DFT results

Formula	System	Theory	Remark	Desorption energy of the gaseous product [eV]
a-Si₃N₄ with 4.3 NH₂/nm² and 4.3 NH/nm²	etch step (*N)2(*NH)Si(NH2) + HF(g) + H2O(g) → (*N)(*NH)SiF(NH2) + *NH + H2O(g) (HF breaking the Si-N back bond (to *N), with H2O as the proton's relay), Si center with Si-N distances of 1.71, 1.71, 1.81 and 1.85 Å before reaction, 1.81 Å bond cleaved, 1.16 nm² simulation cell	rev-vdW-DF2//r2SCAN+rVV10	not checked against measurements; a better way to the gas may need less; its edge-sharing tetrahedra may be unusually reactive; one patch of a glass that a learned potential made; one site of one small amorphous model; the surface is metastable, as it has a lower form	0.52
bare bixbyite In₂O₃(111) slab	etch step *OH + *OH → *O + H2O(g) (H2O forming from OH and a neighbouring OH; once the site has reacted with 2 HBr), periodic slab with a lateral area of 1.78 nm²	HSE06-D3(BJ)//r2SCAN+rVV10	not checked against measurements; a better way to the gas may need less; the product is barely a minimum	1.16
hydroxylated HfO₂(1̄11) of the monoclinic phase, with 2.3 terminal and 2.3 bridging OH groups per nm²	reaction O-H* + O-SiH3* → (O)2SiH2* + H2 (later ligand exchange; following O-H* + SiH3(NiPr2) → O-SiH3* + HNiPr2; the grafted Si is bonded to two O of the surface), periodic cell with a 1.31 nm² cross section	HSE06-D3(BJ)//r2SCAN+rVV10	not checked against measurements; includes a rearrangement after desorption	-0.12
Si₀.₅Ge₀.₅(100)-(2×1):F (one F per dimer atom)	etch step (*Si)SiF3 + *Ge-F → *Si-*Ge + SiF4(g), where the two that stay were already bonded before the step (SiF4 leaving, with a neighbour's F; once the site has reacted with 2 F2), initial-state bond distances at the Si site: 1.56, 1.58 and 1.60 Å to F, 2.33 Å to another Si, with the 2.33 Å bond breaking, surface cell of 1.22 nm²	rev-vdW-DF2//r2SCAN+rVV10	r2SCAN+rVV10 missed its lab check on desorption; includes a rearrangement after desorption; may include the relief of strain in an etched pit; one random arrangement of the alloy	-0.28
hydroxylated (101) face of α-cristobalite (SiO₂) bearing 4.9 Q³ silanols per nm²	etch step (*O)2SiCl2 + HCl(g) + H2O(g) → (*O)SiCl3 + *OH + H2O(g) (HCl breaking the Si-O back bond, with H2O as the proton's relay; once the site has reacted with 1 HCl), periodic slab with a lateral area of 1.63 nm²	HSE06-D3(BJ)//r2SCAN+rVV10 with a ωB97M-V cluster correction	not checked against measurements; a better way to the gas may need less	0.58
pristine (101̄0) facet of hexagonal wurtzite ZnO	etch step *OH + *OH → *O + H2O(g) (H2O forming from OH and a neighbouring OH; once the site has reacted with 2 HF), periodic slab with a lateral area of 1.34 nm²	RPBE//r2SCAN+rVV10	not checked against measurements; a better way to the gas may need less; includes a rearrangement after desorption	1.33
H-covered Si(111) with one adatom bound to each topmost Si	etch step (*Si)2SiI2 → the surface without it + SiI2(g) (SiI2 leaving; once the site has reacted with 1 HI), periodic slab with a lateral area of 1.15 nm²	RPBE//r2SCAN+rVV10	r2SCAN+rVV10 missed its lab check on desorption; the product is barely a minimum	-0.43
Br-terminated Ge(100)-(2×1) (one Br per dimer atom)	etch step (*Ge)GeBr3 → *GeBr + GeBr2(g) (GeBr2 leaving; once the site has reacted with 2 Br2), periodic slab with a lateral area of 1.28 nm²	RPBE//r2SCAN+rVV10	r2SCAN+rVV10 missed its lab check on desorption; includes the strain of a crowded layer; may include the relief of strain in an etched pit; other bonds change too	-0.12